Simulation summary

When barium strontium hafnium oxide (BaSrHf₂O₆) (P4/mmm, No. 123) (under 3 GPa) is calculated with MACE-MPA-0 (machine-learned potential), the volume is 14 Å^3/atom.

When Al3PAsSb (Cm) is calculated with PBE+D4, the frequency of the lowest Γ-point optical mode (negative values denote imaginary frequencies) is 75.78 cm⁻¹.

We ran DFT (PBE) on In3AlAs4 (R3m) (+1.5% biaxial strain in the (0001) plane, other dimensions held) and found that its calculated energy gap is 0.0 eV.

We ran PBE+rVV10L on hafnium zirconium chloride (HfZrCl₈) (P2, No. 3) and found that its calculated minimum direct band gap is 3.593 eV.